Simulation summary

copper (Cu) (space group No. 225), Br trapped at a vacancy, Br next to 12 Cu; DFT (r2SCAN); nearest Br–Cu separation: 2.65 Å; Br offset from the closest perfect-lattice Cu position (a vacancy): 0.00 Å